| Compound | Method | Shortest distance across [Å] | Interface dipole [eV] |
|---|---|---|---|
| InGaO3(0001) [P63/mmc] with a calcium(111) [Fm-3m] overlayer | r2SCAN+rVV10 | 2.17 | -1.16 |
| La4Ti3O12(0001) [R-3] with an aluminum(111) [Fm-3m] overlayer | r2SCAN+rVV10 | 1.91 | 2.05 |